Computed values

We ran LAK on r²SCAN geometries on an O atom (bonded to 1 Ga and 2 Zn; 3.77 Å from the defect) at interstitial H (charge -1; as a hydroxyl; nearest metals Ga at 2.4 Å, Zn at 2.5 Å, Zn at 2.5 Å, In at 2.6 Å and In at 3.1 Å) in reduced-density amorphous InGaZnO<sub>4</sub> (ρ = 5.24 g cm⁻³) (remark: such values missed their lab check; a learned potential made the glass; metals trap two of the electrons, and in HSE06 such forms are almost never as stable as charge +1; includes a lasting rearrangement of the glass) and found that its C_Q (e²qQ/h) of ¹⁷O is 4.02 MHz.
We ran LAK on r²SCAN geometries on an O atom (bonded to 3 In and 1 Zn at 2.00 to 2.24 Å) in amorphous 5:1:6 indium-gallium-zinc oxide (defect-free, quenched sample 1) (remark: such values missed their lab check; a learned potential made the glass) and found that its C_Q (e²qQ/h) of ¹⁷O is -1.94 MHz.
When an O atom (bonded to 4 In; 2.77 Å from the defect) at interstitial H (charge -1; as H on metal; nearest metals In at 1.7 Å, In at 1.9 Å, In at 2.7 Å, In at 2.8 Å and In at 3.4 Å) in amorphous indium-zinc oxide (1:1 In:Zn) is calculated with LAK on r²SCAN geometries (remark: such values missed their lab check; a learned potential made the glass; usually not the lowest form at this charge), the C_Q (e²qQ/h) of ¹⁷O is 1.90 MHz.
When an O atom (bonded to 4 In at 2.18 to 2.30 Å) in amorphous indium-gallium oxide (1:1 In:Ga) (defect-free, quenched sample 4) is calculated with HSE06 on r²SCAN geometries (remark: such values missed their lab check; a learned potential made the glass), the C_Q (e²qQ/h) of ¹⁷O is 4.65 MHz.
When an O atom (bonded to 2 Ga and 2 Zn at 1.84 to 2.46 Å) in amorphous gallium-zinc oxide (1:1 Ga:Zn) (defect-free, quenched sample 1) is calculated with r²SCAN with semicore states (remark: such values missed their lab check; a learned potential made the glass; the sign means little, as η is near 1), the C_Q (e²qQ/h) of ¹⁷O is 2.09 MHz.
We ran LAK on r²SCAN geometries on an O atom (bonded to 4 In at 2.08 to 2.29 Å) in amorphous 10:1:1 indium-gallium-zinc oxide (defect-free, quenched sample 1) (remark: such values missed their lab check; a learned potential made the glass) and found that its C_Q (e²qQ/h) of ¹⁷O is -1.97 MHz.
We ran LAK on r²SCAN geometries on an O atom (bonded to 2 In and 1 Ga at 1.82 to 2.11 Å) in amorphous 2:1:2 indium-gallium-zinc oxide (defect-free, quenched sample 2) (remark: such values missed their lab check; a learned potential made the glass) and found that its C_Q (e²qQ/h) of ¹⁷O is 4.72 MHz.
We ran HSE06 on r²SCAN geometries on an O atom (bonded to 4 In at 2.11 to 2.32 Å) in amorphous indium-gallium oxide (3:1 In:Ga) (defect-free, quenched sample 4) (remark: such values missed their lab check; a learned potential made the glass) and found that its C_Q (e²qQ/h) of ¹⁷O is -1.55 MHz.
When an O atom (bonded to 3 In and 1 Zn; 3.57 Å from the defect) at an O vacancy (charge 0; the missing O was bonded to 3 In; nearest metals In at 1.7 Å, In at 1.8 Å, In at 2.8 Å, In at 3.3 Å and In at 3.7 Å) in amorphous In-Zn oxide (In:Zn = 2:1) is calculated with HSE06 on r²SCAN geometries (remark: such values missed their lab check; a learned potential made the glass), the C_Q (e²qQ/h) of ¹⁷O is 2.71 MHz.
We ran LAK on r²SCAN geometries on an O atom (bonded to 3 In; 2.37 Å from the defect) at interstitial H (charge +1; as a hydroxyl; nearest metals In at 2.6 Å, In at 2.7 Å, Zn at 2.9 Å, In at 3.2 Å and In at 3.3 Å) in amorphous 4:2:3 indium-gallium-zinc oxide (remark: such values missed their lab check; a learned potential made the glass) and found that its C_Q (e²qQ/h) of ¹⁷O is 3.06 MHz.
When an O atom (bonded to 2 Ga and 1 Zn; 2.34 Å from the defect) at an O vacancy (charge +2; the missing O was bonded to 3 Ga; nearest metals Ga at 2.3 Å, Ga at 2.6 Å, Ga at 2.8 Å, Ga at 2.8 Å and Zn at 2.9 Å) in amorphous 1:3:2 indium-gallium-zinc oxide is calculated with HSE06 on r²SCAN geometries (remark: such values missed their lab check; a learned potential made the glass), the C_Q (e²qQ/h) of ¹⁷O is 5.95 MHz.
We ran LAK on r²SCAN geometries on an O atom (bonded to 1 Ga and 2 Zn at 1.82 to 2.01 Å) in amorphous gallium-zinc oxide (5:1 Ga:Zn) (defect-free, quenched sample 1) (remark: such values missed their lab check; a learned potential made the glass) and found that its C_Q (e²qQ/h) of ¹⁷O is 5.97 MHz.
When an O atom (of a hydroxyl; neighbours Zn at 1.94 Å (which has 3 O), Zn at 2.01 Å (4 O), Zn at 2.15 Å (4 O); H at 0.994 Å; 0.99 Å from the defect) at interstitial H (charge +1; as a hydroxyl; nearest metals Zn at 2.4 Å, Zn at 2.5 Å, Zn at 2.5 Å, Zn at 2.6 Å and Ga at 2.8 Å) in amorphous 1:3:6 indium-gallium-zinc oxide is calculated with HSE06 on r²SCAN geometries (remark: such values missed their lab check; a learned potential made the glass), the C_Q (e²qQ/h) of ¹⁷O is -4.57 MHz and the asymmetry parameter η of the electric field gradient tensor is 0.81.
We ran HSE06 on r²SCAN geometries on an O atom (bonded to 4 Zn; 3.51 Å from the defect) at interstitial H (charge -1; as H on metal; nearest metals Zn at 1.7 Å, Zn at 1.7 Å, Zn at 2.6 Å, Zn at 2.6 Å and Zn at 2.7 Å) in amorphous indium-zinc oxide (1:3 In:Zn) (remark: such values missed their lab check; a learned potential made the glass; usually not the lowest form at this charge) and found that its C_Q (e²qQ/h) of ¹⁷O is -2.75 MHz.
When an O atom (bonded to 2 In and 1 Ga at 1.84 to 2.18 Å) in amorphous In-Ga-Zn oxide (In:Ga:Zn = 2:1:1) (defect-free, quenched sample 6) is calculated with r²SCAN with semicore states (remark: such values missed their lab check; a learned potential made the glass), the C_Q (e²qQ/h) of ¹⁷O is 5.45 MHz.
We ran LAK on r²SCAN geometries on an O atom (bonded to 3 Ga; 2.77 Å from the defect) at an O vacancy (charge 0; the missing O was bonded to 1 In and 2 Ga; nearest metals Ga at 1.5 Å, Ga at 1.5 Å, In at 2.3 Å, Ga at 2.7 Å and Ga at 3.5 Å) in amorphous 2:3:1 indium-gallium-zinc oxide (remark: such values missed their lab check; a learned potential made the glass) and found that its C_Q (e²qQ/h) of ¹⁷O is 4.91 MHz.
We ran LAK on r²SCAN geometries on an O atom (bonded to 1 In, 2 Ga and 1 Zn; 3.64 Å from the defect) at interstitial H (charge -1; as a hydroxyl; nearest metals Ga at 2.3 Å, In at 2.7 Å, Ga at 2.9 Å, In at 2.9 Å and Ga at 2.9 Å) in amorphous 2:2:1 indium-gallium-zinc oxide (remark: such values missed their lab check; a learned potential made the glass; metals trap two of the electrons, and in HSE06 such forms are almost never as stable as charge +1) and found that its C_Q (e²qQ/h) of ¹⁷O is 3.41 MHz.
When an O atom (bonded to 2 In and 1 Ga at 1.88 to 2.19 Å) in amorphous 1:1:2 indium-gallium-zinc oxide (defect-free, quenched sample 2) is calculated with r²SCAN with semicore states (remark: such values missed their lab check; a learned potential made the glass), the C_Q (e²qQ/h) of ¹⁷O is 4.54 MHz.
When an O atom (bonded to 4 Zn at 1.93 to 2.01 Å) in amorphous 1:1:4 indium-gallium-zinc oxide (defect-free, quenched sample 1) is calculated with DFT (r2SCAN) (remark: such values missed their lab check; a learned potential made the glass; the sign means little, as η is near 1), the C_Q (e²qQ/h) of ¹⁷O is -2.54 MHz and the asymmetry parameter η of the electric field gradient tensor is 0.96.
We ran LAK on r²SCAN geometries on an O atom (bonded to 2 In and 2 Zn; 3.12 Å from the defect) at an O vacancy (charge 0; the missing O was bonded to 2 In, 1 Ga and 1 Zn; nearest metals In at 1.4 Å, Ga at 1.7 Å, Zn at 2.5 Å, In at 2.5 Å and In at 3.7 Å) in amorphous 3:1:1 indium-gallium-zinc oxide (remark: such values missed their lab check; a learned potential made the glass) and found that its C_Q (e²qQ/h) of ¹⁷O is 2.27 MHz.
We ran DFT (r2SCAN) on an O atom (bonded to 4 In; 3.50 Å from the defect) at interstitial H (charge -1; as a hydroxyl; nearest metals In at 2.6 Å, In at 2.6 Å, Zn at 2.7 Å, In at 2.8 Å and In at 2.8 Å) in amorphous 4:1:1 indium-gallium-zinc oxide (remark: such values missed their lab check; a learned potential made the glass; metals trap two of the electrons, and in HSE06 such forms are almost never as stable as charge +1; the sign means little, as η is near 1) and found that its C_Q (e²qQ/h) of ¹⁷O is -2.69 MHz and its asymmetry parameter η of the electric field gradient tensor is 1.
We ran HSE06 on r²SCAN geometries on an O atom (bonded to 3 Ga; 2.21 Å from the defect) at an O vacancy (charge 0; the missing O was bonded to 3 Ga; nearest metals Ga at 1.4 Å, Ga at 1.5 Å, Ga at 2.3 Å, Ga at 3.2 Å and Ga at 3.6 Å) in am-Ga<sub>2</sub>O<sub>3</sub> (remark: such values missed their lab check; a learned potential made the glass) and found that its C_Q (e²qQ/h) of ¹⁷O is 4.80 MHz.
When an O atom (bonded to 2 In and 2 Ga; 3.17 Å from the defect) at an O vacancy holding two H (charge +2; as one H on metal and a hydroxyl; the missing O was bonded to 4 In; nearest metals In at 2.1 Å, In at 2.2 Å, In at 2.3 Å, In at 2.6 Å and In at 3.6 Å) in amorphous indium-gallium oxide (2:1 In:Ga) is calculated with DFT (r2SCAN) (remark: such values missed their lab check; a learned potential made the glass), the C_Q (e²qQ/h) of ¹⁷O is -1.94 MHz and the asymmetry parameter η of the electric field gradient tensor is 0.41.
We ran HSE06 on r²SCAN geometries on an O atom (bonded to 2 In and 2 Ga at 1.93 to 2.33 Å) in amorphous 1:2:1 indium-gallium-zinc oxide (defect-free, quenched sample 3) (remark: such values missed their lab check; a learned potential made the glass; the sign means little, as η is near 1) and found that its C_Q (e²qQ/h) of ¹⁷O is 2.11 MHz.
When an O atom (neighbours Zn at 1.95 Å (which has 4 O), In at 2.14 Å (6 O), In at 2.17 Å (5 O), In at 2.19 Å (6 O); 2.89 Å from the defect) at an O vacancy holding two H (charge 0; as two H on metals; the missing O was bonded to 2 In and 1 Zn; nearest metals In at 2.1 Å, In at 2.1 Å, Zn at 2.2 Å, In at 3.2 Å and Zn at 3.2 Å) in amorphous 5:1:3 indium-gallium-zinc oxide is calculated with HSE06 on r²SCAN geometries (remark: such values missed their lab check; a learned potential made the glass), the C_Q (e²qQ/h) of ¹⁷O is -1.82 MHz and the asymmetry parameter η of the electric field gradient tensor is 0.74.